DFT results

Sn on In's site next to Zn on In's site in bixbyite In2O3 (Ia-3) (charge +1, spin 1/2, on the In site with 6 O at a mean 2.19 Å and the In site with 6 O at a mean 2.19 Å, about C1 symmetry, nucleus: In with 6 O at 2.15 to 2.19 Å, 2.17 Å from the atom with the most spin) was studied in PBEsol on HSE06 geometries (remark: a lower, rearranged state exists; the isotropic part lacks core polarization), where its isotropic ¹¹⁵In hyperfine coupling a equals -107 MHz and its axial ¹¹⁵In hyperfine coupling b (A∥ = a + 2b) equals -2.30 MHz.